Calculated properties

crystal, space group, system, theory, remark, result
zinc-blende BP, F-43m, "interstitial H, charge -1", GGA-PBEsol, "from a small supercell, whose images affect the defect strongly", H–P distance to the 4 nearest P neighbors 1.92 Å; stretching force constant between hydrogen and each of its 4 nearest phosphorus atoms -0.6 eV/Å²; H–B distance to the 6 nearest B neighbors 2.29 Å; stretching force constant between hydrogen and each of its 6 nearest boron atoms 1.5 eV/Å²
zinc-blende GaP, F-43m, "interstitial H, charge -1", GGA-PBEsol, -, 4th to 6th shortest H–P interatomic distance 2.81 Å; bond-stretching force constant k between H and its 4th through 6th closest P atoms 0.7 eV/Å²